Simulation summary

YH3 (yttrium trihydride) (Fm-3m) by r²SCAN => real part of the relative permittivity at 633 nm 10, Im(ε) at 633 nm 13
In2Pd4La (I4/mmm) by r²SCAN => volume per atom 19.3 A^3/atom
Cu(AsF6)2 (copper(II) hexafluoroarsenate) (P-1) by r2SCAN+rVV10 => elastic tensor component C11 41.6 GPa, elastic tensor component C12 18.2 GPa, elastic tensor component C13 14.9 GPa, elastic tensor component C22 91.9 GPa, elastic tensor component C23 15.5 GPa, elastic tensor component C33 42.3 GPa
Sn3Pt4YSr2 (P-4m2) by r²SCAN => spectral position of the reflectivity minimum 660 nm, dip reflectance 47 %
Sr2NbWO6 (Fm-3m) by r2SCAN+U => max. atomic-sphere spin moment m_s 1.24 μ_B
ZrZnMgO4 (Imma) by r²SCAN => volume per atom 11.7 A^3/atom
Co3VNb2 (P63/mmc) by r²SCAN => 400–700 nm absorption cross section per volume of a sphere in water in the small-particle limit 9.2 μm²/μm³, 700–1350 nm absorption cross section per volume of a sphere in water in the small-particle limit 3.2 μm²/μm³
Sn3Cd2O8 (C2/m) by HSE => calculated minimum vertical gap between the valence and conduction bands 2.91 eV, calculated E_g^SOC 2.91 eV, calculated smallest same-k valence-to-conduction gap with SOC 2.91 eV
CdCuAgCl4 (Imma) by HSE => calculated energy gap 2.11 eV
URb2I2Br4 (C2/m) by HSE => calculated minimum vertical gap between the valence and conduction bands 2.92 eV
Sb2AsTe (R-3m) by r2SCAN+rVV10 => reflectivity for light of wavelength 450 nm 90 %, reflectivity for light of wavelength 550 nm 90 %, reflectivity for light of wavelength 633 nm 90 %, reflectivity for light of wavelength 650 nm 90 %
C9H15ClN2O3 (P21) by r2SCAN+rVV10 shifted to the HSE06 gap => refractive index for 589 nm light polarised at an angle of 23° to the a-axis 1.59, n (E ∥ b, λ = 589 nm) 1.70, n(589 nm) at 38° from c 1.79